Within r²SCAN, rhombohedral Cl6CsNa2Y in R3, rhombohedral is found to have an atomic volume of 30 Å^3/atom.
tetragonal Co4NiSc5 in P4/mmm, tetragonal was studied in r²SCAN, where its atomic volume equals 16 Å^3/atom.
tetragonal Ge2Nb2YZr in P4mm, tetragonal was studied in HSE, where its atomic volume equals 20 Å^3/atom.
trigonal AlGaN3Sc in P3m1, trigonal (-1.5% biaxial strain in the (0001) plane) was studied in vdW-DF-C09, where its atomic volume equals 10 Å^3/atom.
FeSi in Pm-3m (at 9 GPa) was studied in HSE03, where its theoretical E_gap equals 0.0 eV. Experiment gives FeSi (P213) at ambient pressure a band gap of 0.04 eV (approximate value, correlation-induced gap).
rhombohedral Al4In3P7 in R3m, rhombohedral (+2.4% uniaxial strain along [1-100]) was studied in GGA-PBEsol, where its strain energy equals 4.191 meV per atom and its longitudinal stress in uniaxial tension (+) or compression (−) equals 2.514 GPa.
Within MACE-MPA-0 (machine-learned potential), rhombohedral MgS2Se2Zn3 in R3m, rhombohedral (-0.5% uniaxial strain along [0001]) is found to have a strain energy of 0.167 meV per atom and a longitudinal stress in uniaxial tension (+) or compression (−) of -0.469 GPa.
CaSrZnN2 in I4mm was studied in DFT-LDA, where its formation energy equals -1.1 eV atom⁻¹.
monoclinic PS2Se2Tl in C2, monoclinic was studied in GGA-PBEsol, where its shear sound speed (polycrystalline) equals 1.439 km/s and its Debye temperature (elastic) equals 160.8 K.
tetragonal Hf3Te2 in I4/mmm, tetragonal was studied in HSEsol, where its theoretical E_gap equals 0.0 eV.
ilmenite-type zinc metagermanate in R-3, rhombohedral was studied in PET-OMat-S (machine-learned potential), where its atomic volume equals 10 Å^3/atom.
Within r²SCAN, tetragonal Cu3Pd in I4/mmm, tetragonal is found to have a lowest optical phonon frequency at Γ (imaginary shown as negative) of 148.2 cm^-1, a 300 K lattice-scattering resistivity in the basal plane of 2.306 micro-ohm cm, a phonon contribution to the c-axis resistivity at 300 K of 1.946 micro-ohm cm, a dimensionless electron–phonon coupling λ_el-ph of 0.106 and an electronic mean free path at T = 300 K of 41.53 nm.